Computed values

With MACE-MPA-0 (machine-learned potential), we obtain for Al2PAs [R3m] (remark: without LO-TO splitting) a maximum zone-center phonon frequency (no LO-TO splitting) of 396 cm^-1.
Calculations on Hf2NbTi2C5 [Imm2] with MACE-MPA-0 (machine-learned potential) (remark: without LO-TO splitting) yield a maximum zone-center phonon frequency (no LO-TO splitting) of 640 cm^-1.
Calculations on GaAl4As4Sb [R3m] with PET-MAD-S 1.6 (machine-learned potential) (remark: without LO-TO splitting) yield a maximum zone-center phonon frequency (no LO-TO splitting) of 380 cm^-1.
With DFT-PBE, we obtain for Ru3Rh [Pmmn] (remark: without LO-TO splitting) a maximum zone-center phonon frequency (no LO-TO splitting) of 246 cm^-1.
Calculations on Ti2NCl [P-3m1] with DFT-PBEsol (remark: without LO-TO splitting) yield a maximum zone-center phonon frequency (no LO-TO splitting) of 585 cm^-1.
With PET-OMat-S (machine-learned potential), we obtain for RuNiSi4 [C2/m] (remark: without LO-TO splitting) a maximum zone-center phonon frequency (no LO-TO splitting) of 399 cm^-1.
Calculations on CoAl7 [P2/m] with MEAM (force field) (remark: without LO-TO splitting) yield a maximum zone-center phonon frequency (no LO-TO splitting) of 382 cm^-1.
With PET-OMat-S (machine-learned potential), we obtain for PdNiSi2 [Pmmn] (remark: without LO-TO splitting) a maximum zone-center phonon frequency (no LO-TO splitting) of 398 cm^-1.
With SevenNet-l3i5 (machine-learned potential), we obtain for CoPtNiAl3 [Amm2] (remark: without LO-TO splitting) a maximum zone-center phonon frequency (no LO-TO splitting) of 374 cm^-1.
Calculations on YGaAlN3 [P2_1] with DFT-PBE (remark: without LO-TO splitting) yield a maximum zone-center phonon frequency (no LO-TO splitting) of 691 cm^-1.
Calculations on InGaSSe [R3m] with PBE+D3(BJ) (remark: without LO-TO splitting) yield a maximum zone-center phonon frequency (no LO-TO splitting) of 305 cm^-1.
Calculations on Sc4AlN5 [C2/m] with PET-OMAD-S (machine-learned potential) (remark: without LO-TO splitting) yield a maximum zone-center phonon frequency (no LO-TO splitting) of 663 cm^-1.
Calculations on PdNiGeSi [Pmn2_1] with PET-OMat-S (machine-learned potential) (remark: without LO-TO splitting) yield a maximum zone-center phonon frequency (no LO-TO splitting) of 327 cm^-1.
With SevenNet-0 (machine-learned potential), we obtain for AuFeSe2 [R3m] (remark: without LO-TO splitting) a maximum zone-center phonon frequency (no LO-TO splitting) of 224 cm^-1.
With MACE-MPA-0 (machine-learned potential), we obtain for Pt3Au2Cu [C2/m] (remark: without LO-TO splitting) a maximum zone-center phonon frequency (no LO-TO splitting) of 186 cm^-1.
Calculations on YSc2In2N5 [Immm] with PET-OMAD-S (machine-learned potential) (remark: without LO-TO splitting) yield a maximum zone-center phonon frequency (no LO-TO splitting) of 604 cm^-1.